Calculated properties

| Formula | Space group | Functional | Magnetization M [μB per atom] |
|---|---|---|---|
| Zn2AlPS2 | R3m, #160 | GGA-PBE | 0.0 |
| RbZn4As3 (rubidium zinc arsenide) | P4/mmm, #123 | HSE | 0.0 |